[PBEsol on HSE06 geometries] a-Al2O3/β-Ga2O3(-201), O vacancy (charge 0; 6.0 Å into the β-Ga2O3 from the interface; nearest its centre are Ga at 1.5 Å, Ga at 2.0 Å and Ga at 2.1 Å) in a stack (remark: atoms' shifts narrowly missed their lab check; one small model of the interface; the glass has partly ordered): initial-state shift in the 2p binding energy of one gallium atom caused by the defect centered 1.5 Å away = -0.07 eV, initial-state shift in the 2p binding energy of one gallium atom caused by the defect centered 2.0 Å away = 0.36 eV, initial-state shift in the 2p binding energy of one gallium atom caused by the defect centered 2.1 Å away = 0.38 eV, initial-state shift in the 2p binding energy of one gallium atom caused by the defect centered 2.2 Å away = 0.38 eV, initial-state shift in the 1s binding energy of one oxygen atom caused by the defect centered 2.5 Å away = 0.36 eV, defect-induced O 1s BE shift without final-state effects (mean of 2 atoms 2.6 Å from the defect center) = 0.31 eV
[hybrid DFT (HSE06)] wurtzite CdS (P6_3mc), gold on the cadmium site (remark: a charge may not be stable; a lower state may be missing; a further charge may be stable): highest stable charge state = 2 e
[HSE06 on r²SCAN geometries] amorphous oxide of Ga and Zn in the atomic ratio 1:5, O atom (bonded to 1 Ga and 3 Zn; 3.74 Å from the defect) at an O vacancy holding two H (charge 0; as two H on metals; the missing O was bonded to 1 Ga and 3 Zn; nearest metals Ga at 1.8 Å, Zn at 2.0 Å, Zn at 2.7 Å, Zn at 2.8 Å and Zn at 3.1 Å) (remark: such values missed their lab check; a learned potential made the glass): C_Q (e²qQ/h) of ¹⁷O = 2.50 MHz
[r²SCAN molecular dynamics] AlF3, recoiling F atom, α-AlF3, 2 Al neighbours, 176-atom supercell at 0 K, PKA ≈3° off a bond axis pointing towards that neighbour, 3° from the closest bond direction, 124° from c, impact parameter 0.1 Å with the Al atom 1.8 Å ahead: peak kinetic energy of the most energetic secondary recoil for a primary recoil of 11.9 eV = 6.7 eV, peak kinetic energy of the most energetic secondary recoil for a primary recoil of 17.2 eV = 10.4 eV, peak kinetic energy of the most energetic secondary recoil for a primary recoil of 24.8 eV = 16.2 eV, peak kinetic energy of the most energetic secondary recoil for a primary recoil of 29.7 eV = 20.1 eV, peak kinetic energy of the most energetic secondary recoil for a primary recoil of 35.7 eV = 24.9 eV, peak kinetic energy of the most energetic secondary recoil for a primary recoil of 42.8 eV = 30.5 eV
[DFT (r2SCAN)] amorphous phase of In-Ga-Zn-O with 3:1:2 cation stoichiometry, In atom (bonded to 6 O; 3.96 Å from the defect) at interstitial H (charge +1; as a hydroxyl; nearest metals In at 2.5 Å, Ga at 2.5 Å, In at 2.6 Å, In at 2.7 Å and Zn at 2.8 Å) (remark: such values missed their lab check, which had only other elements; a learned potential made the glass): ¹¹⁵In nuclear quadrupole coupling constant (C_Q) = -265 MHz, quadrupole asymmetry parameter η = 0.46
[LAK on r²SCAN geometries] amorphous phase of In-Ga-Zn-O with 1:3:6 cation stoichiometry, Zn atom (bonded to 4 O; to 5 O without the defect; 2.61 Å from the defect) at an O vacancy with one H 2.3 Å away (charge -1; as H on metal; the missing O was bonded to 1 Ga and 3 Zn; the metals nearest to the vacant site are Ga at 1.5 Å, Zn at 1.7 Å, Zn at 1.7 Å, Zn at 2.6 Å and In at 3.4 Å) (remark: such values missed their lab check; a learned potential made the glass; metals trap two of the electrons, and in HSE06 such forms are almost never as stable as charge +1): ⁶⁷Zn NMR quadrupolar coupling parameter C_Q = 17.2 MHz
[HSE06-D3(BJ)//r²SCAN+rVV10] CdF2 surface with (111) orientation, ligand transfer F* + BCl3 → Cl* + BFCl2, which hands Cl to a top Cd atom (originally bonded to 7 F), 1.50 nm² supercell (remark: r2SCAN+rVV10 missed its lab check on barriers; a barrierless path may exist; a more strongly bound state lies off this path; the saddle may be that of another motion): overall barrier including desorption (largest rise from any state to a later one) = 0.28 eV
[DFT (r2SCAN)] GaAs (F-43m), Bi on As's site at the As core of the 90° Shockley partial, Burgers vector 1/6⟨112⟩, line along ⟨110⟩, glide plane (111), core structure: glide set, with the double-period reconstruction, one defect per 16.0 Å of line (remark: not checked against measurements): core-site defect level (0/-2) above bulk Ev = 0.65 eV, core-site defect level (-2/-3) above bulk Ev = 0.66 eV
[r²SCAN+rVV10 with HSE06 band edges] orthorhombic Sb2Se3, tellurium on the selenium site, Wyckoff position 4c, coordinated by 3 Sb at an average distance of 2.87 Å (remark: a charge may not be stable; a further charge may be stable): highest stable charge state = 2 e, lowest value of q among the stable charge states = 0.00 e
[binary-encounter-Bethe (BEB) theory on G0W0 levels//ωB97X-D3(BJ)] gaseous ScCl2I, name: dichloroiodoscandium (remark: not checked against measurements): σ_ion (total, electron impact, 100 eV) = 14.6 Å², σ_ion (total, electron impact, 200 eV) = 11.1 Å², σ_ion (total, electron impact, 500 eV) = 6.26 Å², σ_ion (total, electron impact, 1000 eV) = 3.74 Å²
[transition-state theory on HSE06-D3(BJ)//r²SCAN+rVV10] amorphous Si3N4 with 4.3 NH2 and 4.3 NH per nm², etch step (*N)3Si(OH) + H2O(g) → (*N)2Si(OH)2 + *NH (H2O breaking the Si-N back bond), at the Si that starts bonded to O at 1.65, N at 1.73, N at 1.78 and N at 1.79 Å, whose 1.79 Å bond breaks, 1.16 nm² cell (remark: r2SCAN+rVV10 missed its lab check on barriers; its edge-sharing tetrahedra may be unusually reactive; one patch of a glass that a learned potential made; one site of one small amorphous model; the surface is metastable, as it has a lower form): log10 of the elementary-step rate per free surface site in s⁻¹ from the gas at p = 1 Torr and T = 250 °C = -1.7, log10 of the elementary-step rate per free surface site in s⁻¹ from the gas at p = 1 Torr and T = 600 °C = -0.6, log10 of the elementary-step rate constant in s⁻¹ from the adsorbed state at T = 25 °C = -4.8, log10 of the elementary-step rate constant in s⁻¹ from the adsorbed state at T = 250 °C = 2.6, log10 of the elementary-step rate constant in s⁻¹ from the adsorbed state at T = 600 °C = 6.5
[rev-vdW-DF2] clean Au(111) surface, band of the rock of CH3 bonded to N (the 2nd highest in wavenumber of 4 such; one mode per cell) at the reacting site after the step SiMe3(NMe2) → SiMe3* + NMe2*, 1.2 nm² surface cell (remark: not checked against measurements; the real surface's full reconstruction is left out; the product may have lower forms): per-cell infrared absorption intensity for light polarized normal to the surface = 0.0 km/mol